At the r2SCAN, Reuss's bound at 300 K level, AlWO4 (Immm) shows a r2SCAN Reuss-averaged bulk modulus at 300 K of 246.6 GPa.

According to r2SCAN, Reuss's bound at 300 K, K3Sm(BO3)2 (Pnma) has a r2SCAN Reuss-averaged bulk modulus at 300 K of 54.2 GPa.

According to r2SCAN, Reuss's bound at 300 K, Zr5Ir3N (P63/mcm) has a r2SCAN Reuss-averaged bulk modulus at 300 K of 184.1 GPa.

According to r2SCAN, Reuss's bound at 300 K, fluorite-type NbH2 (Fm-3m) has a r2SCAN Reuss-averaged bulk modulus at 300 K of 170 GPa.